{"formula": "AlSn", "sg": "P-6m2", "case": "-1.5% uniaxial strain along [0001]", "xc": "PET-OMAD-S (machine-learned potential)", "E(ε) − E(0) [meV atom⁻¹]": 1.639, "σ (uniaxial, tension positive) [GPa]": -1.537}
{"formula": "YInSc2Al2N6", "sg": "C2", "case": "+1.6% uniaxial strain along [010], other dimensions held", "xc": "PET-OMAD-S (machine-learned potential)", "E(ε) − E(0) [meV atom⁻¹]": 3.497, "σ (uniaxial, tension positive) [GPa]": 6.205}